Compound & Symmetry & Method & Clamped-ion dielectric permittivity ε(∞) & Ionic dielectric constant ε_ion & Index of refraction (n) & Optical birefringence & sub-bandgap reflectance & Clamped-ion polarisability [Å³ per formula unit] \\
\hline
Ba3B2N4 & P212121 & r2SCAN meta-GGA & 4.20 & 11.9 & 2.05 & 0.135 & 0.118 & 21.5 \\